DFT results

With WC, we obtain for a neutral vacancy on the lead sublattice (V_{Pb}) in OPb3Zr5 in P63/mcm, hexagonal (36-site supercell, all Δμ = 0 relative to the elemental phases) (remark: doubtful: it includes the strain energy of another functional's geometry) a formation energy E_f of 2.84 eV. With r2SCAN+D3(BJ), we obtain for a neutral As interstitial in InAl5PAs5 in P3m1 (48-atom cell, from the pure elements) a formation energy E_f of 3.23 eV.